{"compound": "trigonal BaIrSiO6", "space_group": "#149", "system": "uniaxial strain ∥ [11-20]: -1%", "method": "r²SCAN", "lowest optical phonon at the zone centre (negative if imaginary) [cm⁻¹]": 86.77}
{"compound": "cubic Cs2Pb2O3", "space_group": "#199", "method": "GGA-PBEsol", "volume [Å³/atom]": 26.4}
{"compound": "tetragonal Ca2In", "space_group": "#139", "method": "GGA-PBEsol", "resistivity from phonons at 300 K (along c) [μΩ cm]": 20.27, "electrons' mean free path at 300 K [nm]": 7.313}
{"compound": "rhombohedral Sc3YO6", "space_group": "#148", "method": "r²SCAN", "volume [Å³/atom]": 12.7}
{"compound": "tetragonal Ir6SiGe", "space_group": "#121", "system": "uniaxial strain ∥ [001]: +1.5%", "method": "GGA-PBEsol", "volume [Å³/atom]": 13.9}
{"compound": "Cs2NaIrCl6", "space_group": "Fm-3m", "system": "+1.6% uniaxial strain along [110]", "method": "GGA-PBEsol", "remark": "without LO-TO splitting", "highest zone-center phonon [cm-1]": 334}
{"compound": "monoclinic K3PbSe3", "space_group": "#12", "method": "r²SCAN", "mean distance from Pb to its 4 nearest neighbours [Å]": 2.689}
{"compound": "Heusler Ni2ZnGe", "method": "r²SCAN", "electron-phonon coupling constant λ": 0.610, "electrons' mean free path at 300 K [nm]": 6.424}
{"compound": "orthorhombic Li3BrCl2", "space_group": "#44", "method": "HISS", "computed band gap [eV]": 7.01}
{"compound": "tetragonal Ti2Ru3Al", "space_group": "#123", "method": "MS-PBEl", "formation energy [eV/atom]": -0.84}
{"compound": "monoclinic Al5Sb2As3", "space_group": "#8", "method": "GGA-PBEsol", "formation energy [eV/atom]": -0.29}
{"compound": "CsKRb2Li4Te4", "space_group": "I4mm", "system": "+1.5% biaxial strain in the (001) plane", "method": "r²SCAN", "static dielectric constant": 8.6}
{"compound": "monoclinic Sr5BaO6", "space_group": "#12", "method": "Hartree-Fock", "computed smallest direct gap [eV]": 12.41}
{"compound": "rhombohedral Li3WO3F3", "space_group": "#146", "method": "GGA-PBEsol", "lowest optical phonon at the zone centre (negative if imaginary) [cm⁻¹]": 153.1, "mean electronic relative permittivity": 2.905, "long-wavelength refractive index (mean over directions)": 1.704, "birefringence (extraordinary less ordinary index)": -0.120}
{"compound": "rhombohedral MgBe2Zn2S5", "space_group": "#160", "method": "r²SCAN", "lattice constant a [Å]": 3.695, "lattice constant c [Å]": 45.89, "density [g/cm³]": 3.061, "mean distance to the nearest neighbour [Å]": 2.218}
{"compound": "monoclinic Li2TeIBr5", "space_group": "#8", "system": "uniaxial strain ∥ [100]: +2%", "method": "PET-OMat-S+D3(BJ) (machine-learned potential)", "remark": "without LO-TO splitting", "highest zone-center phonon [cm-1]": 274}
{"compound": "orthorhombic Cs4SnPbSb4", "space_group": "#23", "method": "mBEEF", "volume [Å³/atom]": 49.9}
{"compound": "AgErS2", "space_group": "R-3m", "method": "HSE", "magnetic moment [μB/atom]": 0.75}
{"compound": "orthorhombic Fr2KTl3Cl6", "space_group": "#38", "method": "PET-MAD-S 1.6 (machine-learned potential)", "remark": "without LO-TO splitting", "highest zone-center phonon [cm-1]": 166}
{"compound": "hexagonal Ti2RhPtAl2", "space_group": "#187", "method": "SevenNet-l3i5 (machine-learned potential)", "remark": "without LO-TO splitting", "highest zone-center phonon [cm-1]": 295}
{"compound": "hexagonal AuRhO2", "space_group": "#194", "method": "GGA-PBEsol", "hole mass (harmonic mean over directions) [m_e]": 3.635, "shear modulus (Hill average) [GPa]": 49.87, "Young's modulus (Hill average) [GPa]": 137.8, "elastic constant C11 [GPa]": 251.3, "elastic constant C12 [GPa]": 127.8}
{"compound": "Li3CuAg2At6", "space_group": "P31m", "method": "r²SCAN", "formation energy [eV/atom]": -0.85}
{"compound": "tetragonal CuAuCdSnTe4", "space_group": "#82", "method": "PET-OMAD-S (machine-learned potential)", "lowest optical phonon at the zone centre (negative if imaginary) [cm⁻¹]": 27.16}
{"compound": "GaAl6As5P2", "space_group": "R3m", "method": "SCAN+rVV10", "remark": "doubtful: it includes the strain energy of another functional's geometry", "formation energy [eV/atom]": -0.58}
{"compound": "rhombohedral B6C", "space_group": "#166", "method": "HSE", "remark": "doubtful", "computed smallest direct gap [eV]": 0.287}
{"compound": "orthorhombic LuGa2N3", "space_group": "#44", "method": "GGA-PBEsol", "formation energy [eV/atom]": -0.84}
{"compound": "rhombohedral ZnCd3Te3Se", "space_group": "#160", "method": "GGA-PBEsol", "remark": "without LO-TO splitting", "highest zone-center phonon [cm-1]": 181}
{"compound": "tetragonal ScInAl2N4", "space_group": "#115", "method": "GGA-PBEsol", "bulk modulus [GPa]": 168}
{"compound": "Ba2N2H", "space_group": "C2/c", "system": "-2% biaxial strain in the (001) plane", "method": "r²SCAN", "lowest optical phonon at the zone centre (negative if imaginary) [cm⁻¹]": 69.87}
{"compound": "rhombohedral CaCd2ZnSe4", "space_group": "#160", "method": "HSE", "computed smallest direct gap [eV]": 1.777}
{"compound": "orthorhombic TaCr2N", "space_group": "#65", "method": "HSE", "remark": "without LO-TO splitting", "highest zone-center phonon [cm-1]": 634}
{"compound": "tetragonal SrPdAl3", "space_group": "#107", "system": "+2.25% [001]/[110] shear strain", "method": "HSE", "computed band gap [eV]": 0.00}